We ran r2SCAN on CaSm$_2$FeS$_5$ (001) in #140 (remark: perhaps lowered by a distortion) and found that its E$_{surf}$ is 0.6 J m⁻².
We ran HSE06 on yttrium pentaphosphide in #11 and found that its calculated E$_{gap}$ is 0.7 eV.